Compound & Space group & Case & Functional & Remark & Result \\
\hline
amorphous In-Ga-Zn-O (In:Ga:Zn = 1:2:1) & - & O atom (neighbours Ga at 1.84 Å (which has 5 O), Ga at 1.87 Å (4 O), Zn at 2.33 Å (6 O)), non-defective cell, melt-quench realization 7, spectrum broadened by 1 eV, photon energies calibrated using the experimental ZnO peak & r²SCAN with half a core hole & such values missed their lab check; a learned potential made the glass & E$_{onset}$ (O K-edge, σ = 0.25 Mb) 531.95 eV; center of mass of the O K-edge XAS spectrum between 528 and 548 eV 538.71 eV; E$_{peak}$ (O K-edge XAS, peak 1 of 2) 534.3 eV; O K-edge XAS peak position (peak 2 of 2) 537.8 eV \\
α-cristobalite SiO2(101) with 4.9 single silanols per nm² & - & reaction Mg-O-H* + ZnEt2 → Mg-O-ZnEt* + C2H6 (next cycle's ligand exchange; following O-H* + MgCp2 → O-Mg(C5H5)* + CpH and then O-Mg(C5H5)* + H2O → O-Mg(OH)* + CpH; the grafted Mg is bonded to two O and one OH of the surface), 1.63 nm² cell & r²SCAN+rVV10 & not checked against measurements; other bonds change too; the starting surface has a lower form & reaction energy from separated reactants to separated products -2.34 eV; energy of reaction with all products still adsorbed, relative to the isolated reactants -2.52 eV; gaseous product desorption energy 0.18 eV \\
H_i defect in amorphous In-Mg oxide, cation ratio In:Mg = 5:1 & - & q = -1, hydroxyl site: O coordinated by In (2.15 Å), In (2.15 Å), next O 1.48 Å away from H & r2SCAN & a learned potential made the glass; this method's wavenumbers just missed their lab check & O-H stretching mode frequency (harmonic) 2896 1/cm; bond length d(O-H) 1.001 angstrom; net atomic charge of H from Bader analysis 0.63 e \\
Mo$_2$C & #60 & ζ-Fe$_2$N-type, axis choice a < c < b, pulled along [001] under uniaxial-stress conditions & r2SCAN & - & true stress σ at a tensile strain of 1% 3.86 GPa; true stress σ at a tensile strain of 2.5% 9.31 GPa; true stress σ at a tensile strain of 5% 17.5 GPa; true stress σ at a tensile strain of 7.5% 24.3 GPa; true stress σ at a tensile strain of 10% 29.5 GPa; true stress σ at a tensile strain of 12.5% 33.1 GPa \\
amorphous In-Ga-O with In:Ga = 1:5 & - & Ga atom (bonded to 5 O at 1.90 to 2.03 Å) (the higher in coupling of 2 such), quenched sample no. 3, free of defects & HSE06 on r²SCAN geometries & such values missed their lab check; a learned potential made the glass & C_Q (e²qQ/h) of ⁷¹Ga -15.3 MHz \\
interstitial H in the near-interface region of the Al$_2$SiO$_5$/GaN(0001) system & - & 2.3 Å from interface 2 into the amorphous Al$_2$SiO$_5$, N-polar (000$\bar{1}$) GaN/Al$_2$SiO$_5$, 2 O neighbours in charge state +1, 1 Al in charge state -1, Fermi level at the valence-band maximum of GaN, referenced to H$_2$ molecules & r2SCAN & one site in one model; the H stays a proton, with its electrons on the stack's own atoms; not checked against measurements & E^f (q = 0) 2.01 eV \\
amorphous GeS$_2$ with one added Ni atom & - & defect charge +1, E$_F$ at mid-gap, mean over cells (lowest-energy site in each) & HSE06 on r²SCAN geometries & not checked against measurements; a learned potential made the glass; the guest binds to a flaw of the glass in some cells & E$_{sol}$ (ref. free Ni atom) -3.35 eV \\
H-terminated Si(100)-(2×1) (one H per dimer atom) & - & etch step (*Si)2(*SiH)SiH + F2(g) → (*Si)(*SiH)SiHF + *SiF (F2 breaking the Si-Si back bond; doped with As; As in place of a subsurface Si, two bonds from the site), supercell cross-section 1.18 nm² & rev-vdW-DF2//r²SCAN+rVV10 & not checked against measurements; a state is metallic, and so sensitive to the k-mesh & reaction energy from separated reactants to product at the most favorable site found -6.56 eV \\
monoclinic ZrO$_2$ & #14 & La$_{Zr}$–Si$_{Zr}$ complex, charge state -1 & r2SCAN & - & mean Bader charge per atom for 2 O atoms lying 3.6 Å from the defect center -1.34 e; Bader charge on a single O atom at 3.8 Å from the defect centre -1.29 e; Bader charge on a single Zr atom at 3.8 Å from the defect centre 2.63 e; Bader charge on a single O atom at 3.9 Å from the defect centre -1.35 e; Bader charge on a single O atom at 4.1 Å from the defect centre -1.31 e; Bader charge on a single Zr atom at 4.5 Å from the defect centre 2.66 e \\
NH$_2$/NH-terminated β-Si$_3$N$_4$(0001) (6.0 and 6.0 nm⁻², respectively) & - & etch step F2(g) → 2 F (near the surface, with no covalent bond to it), with none of the surface's bonds parted, where those two aren't free atoms, but lie 2.0 Å apart as the molecule's anion (the first reaction of F2 near the Si-N back bond of (*N)2SiF2; once the site has reacted with 1 HF; the site also has a dative bond to *NH2), 1.50 nm^2 surface supercell & HSE06-D3(BJ)//r²SCAN+rVV10 & not checked against measurements; its electronic state is in doubt; the gas has taken charge in one state, which semilocal DFT tends to put too low & reaction energy referenced to the separated reactants -0.62 eV \\
wurtzite Al$_{0.67}$Sc$_{0.33}$N(0001) film sandwiched between two Mo(110) electrodes under short-circuit boundary conditions & - & 8 cation planes thick, ordered alloy with zigzag chains of the rarer cation, bcc Mo strained to fit the film, abrupt single-domain model, with Sc in place of all the outermost cations at its top interface & RPBE on r²SCAN+rVV10 geometries & not checked against measurements & ΔE (P$_{up}$ state minus P$_{down}$ state) 0.03 J m-2 \\
amorphous In-Ga-Zn oxide (In:Ga:Zn = 1:3:6) & - & H atom (of a hydroxyl; nearest O at 0.993 and 1.77 Å; its O has Zn at 1.97 Å (which has 4 O), Zn at 2.07 Å (4 O), In at 2.34 Å (6 O)) at interstitial H (charge +1; as a hydroxyl; nearest metals Zn at 2.3 Å, Zn at 2.4 Å, Zn at 2.5 Å, Zn at 2.6 Å and In at 2.8 Å) & LAK on r²SCAN geometries & such values missed their lab check, which had only other elements; a learned potential made the glass; includes a lasting rearrangement of the glass & ²H NMR quadrupolar coupling parameter C_Q 0.209 MHz; asymmetry parameter η of the electric field gradient tensor 0.03 \\
amorphous In-Ga oxide (In:Ga = 1:1) & - & In atom (bonded to 4 O; to 5 O without the defect; 2.44 Å from the defect) at an O vacancy (charge 0; the missing O was bonded to 3 In and 1 Ga; nearest metals In at 1.6 Å, In at 2.0 Å, Ga at 2.4 Å, In at 2.4 Å and In at 3.7 Å) & r2SCAN & not checked against measurements; a learned potential made the glass; with the core hole its sign may differ & initial-state contribution to the In 1s binding energy shift from the average over In atoms in the defect-free film 0.37 eV; initial-state contribution to the In 1s binding energy shift, referenced to the same atom with no defect present 0.19 eV \\
amorphous Ga-Zn-O with Ga:Zn = 1:1 & - & Ga atom (bonded to 4 O at 1.82 to 1.87 Å), quenched sample no. 3, free of defects & r2SCAN & such values missed their lab check; a learned potential made the glass; the sign means little, as η is near 1 & C_Q (e²qQ/h) of ⁷¹Ga 12.3 MHz; asymmetry parameter η of the electric field gradient tensor 0.94 \\
HfS$_2$ & #164 & brittle cleavage parallel to the (0001) crystallographic plane, 1T, fracture plane between atomic planes 3.00 Å apart, S termination on both cleaved faces & optB88-vdW on rescaled r²SCAN+rVV10 geometries & not checked against measurements & ideal work of separation to form two surfaces relaxed with (1×1) periodicity 0.365 J m-2; ideal work of separation W$_{sep}$ to create two unrelaxed surfaces 0.365 J m-2; critical cleavage stress σ$_c$ (rigid blocks, estimated at the separation where the r2SCAN+rVV10 stress peaks) 1.66 GPa \\
Bi cluster of 4 atoms on the hydroxylated α-Al$_2$O$_3$(0001) surface, with 15.3 bridging OH per nm² & - & best structure from the search, no reaction with the substrate & PBEsol & the same calculation in r2SCAN+rVV10 missed its lab check & island binding energy per atom with respect to well-separated adatoms (> 0 if bound) 2.04 eV; E$_{detach}$ (one atom to an isolated adatom) 3.28 eV; energy released per atom on forming the adsorbed cluster from free gas-phase atoms (positive if exothermic) 2.49 eV; energy to split into supported clusters of 2 and 2 atoms 2.99 eV \\
ZrSi$_2$ & #63 & point defect Mo$_{Si}$, most favorable crystallographically distinct site & optB86b-vdW on r²SCAN geometries & not checked against measurements & Mo impurity formation energy, referenced to bulk Mo and bulk Si 1.91 eV \\
cubic BP & - & point defect H$_{P}$, 1×10²⁰ defects per cm³ in the -1 charge state, 1 unpaired spin each, H displaced from the lattice site, without phonon-carrier scattering & HSE06 (partly with r²SCAN force constants) + T-matrix and Boltzmann transport & the same calculation in r2SCAN missed its lab check on dopants that give free carriers; leaves out scattering by the defect's spin or reorientation; from a small supercell, whose images affect the defect strongly & mean inverse phonon lifetime at 1.5 THz from the defect mass difference alone 0.030 ns⁻¹; mean inverse phonon lifetime at 2 THz from the defect mass difference alone 0.093 ns⁻¹; mean inverse phonon lifetime at 3 THz from the defect mass difference alone 0.45 ns⁻¹; mean inverse phonon lifetime at 4 THz from the defect mass difference alone 1.4 ns⁻¹; mean inverse phonon lifetime at 6 THz from the defect mass difference alone 6.6 ns⁻¹; mean inverse phonon lifetime at 8 THz from the defect mass difference alone 26 ns⁻¹ \\
amorphous In-Zn-O with In:Zn = 2:1 & - & Zn atom (bonded to 4 O; 3.72 Å from the defect) at interstitial H (charge -1; as H on metal; nearest metals Zn at 1.6 Å, Zn at 2.4 Å, In at 2.7 Å, In at 3.3 Å and In at 3.4 Å) & r2SCAN & not checked against measurements; a learned potential made the glass; usually not the lowest form at this charge; without the cell's charged background, about 0.2 eV higher per unit of positive charge; with the core hole its sign may differ & initial-state contribution to the Zn 1s binding energy shift from the average over Zn atoms in the defect-free film -0.06 eV; initial-state contribution to the Zn 1s binding energy shift, referenced to the same atom with no defect present -0.32 eV \\
interstitial F at the Σ5 (310)[001] symmetric tilt grain boundary in θ-CuAl2 & - & solute coverage of 2.2 nm⁻² & PBEsol + Landauer transport & the same calculation in r2SCAN missed its lab check on pure metals' clean boundaries; may include another fault beside the boundary; may not be converged & excess specific resistance relative to the clean boundary 0.234 fΩ m²; area-normalized resistance 0.681 fΩ m²; ⟨R⟩, average electron reflection probability 39.4 %; G/A (Landauer) 0.5788 ×10¹⁵ S/m² \\
an O vacancy near the interface of Al2O3 on In0.5Ga0.5As(110) & - & 2.3 Å into the amorphous Al2O3 from interface 1, the upper (110) face of In0.5Ga0.5As against Al2O3, total charge +1, reaction: H in the O vacancy → the vacancy + H on a nearby anion & r2SCAN & one path at one site in one model; only H's modes are counted; not checked against measurements & zero-point energy correction to the forward activation energy, with hydrogen -0.061 eV; zero-point energy correction to the forward activation energy, with deuterium -0.043 eV; zero-point energy correction to the reverse barrier for hydrogen -0.147 eV; ZPE(transition state) − ZPE(final state) for deuterium -0.104 eV; zero-point vibrational energy (ZPVE) correction to the energy of reaction, with H 0.086 eV; change in reaction energy due to zero-point energy, deuterated 0.061 eV \\
interstitial O atom near the interface of an Al$_2$O$_3$ layer on Si(001) & - & 0.5 Å into the amorphous Al2O3 from interface 2, the lower (001) face of Si against Al2O3, bonded to 2 Si at charge 0, bonded to 3 Al at charge -2, Fermi level at the VBM of Si, against O2 molecules & r2SCAN & one site in one model; not converged with the cell's size; not checked against measurements & E^f (q = 0) -2.38 eV \\
the aqueous cleavage of the Si-H bond of SiH2(CH3)-H (a cluster model of hydrogen-rich SiC or SiCO) by F⁻ & - & 3 further explicit waters, etchant at 1 mol/L, associative path & DLPNO-CCSD(T)/CBS//B3LYP-D4 plus ωB97M-V/SMD solvation & this method missed its lab check; the change with temperature is unreliable & log10 of the per-bond transition state theory rate in s⁻¹ at 80 °C in 1 M etchant -5.7 \\
wurtzite GaN with Mg on 12.5% of the cation sites and Sn on 12.5% of the cation sites & - & stress-free, one quasi-random Ga36Mg6Sn6N48 cell, uniform polarization reversal through the layered hexagonal structure & PBEsol & the same calculation in r2SCAN+rVV10 missed its lab check; real films switch at far lower fields & intrinsic coercive field from the maximum slope of the switching path, forward 31.7 MV/cm; intrinsic E$_c$ from the steepest slope of the path (backward) 31.7 MV/cm \\